Simulation summary

Compound; Space group; Case; Theory; Result
V4N3; Fmmm; -; PBEsol; V/N 9 A^3/atom
InTaO4; #65; (100) face, thickness t = 13.5 Å; r2SCAN; ionization potential 7.3 eV
RbMnO4; #62; (001) face, thickness t = 11.4 Å; r2SCAN+SOC; ionization potential 7.7 eV
Ti3Nb2Ru5; P4/mmm; (101) surface, 12.0 Å film; HSE06; D(E) averaged from about 0.2 eV below to about 0.2 eV above EF 0.227 states/eV per atom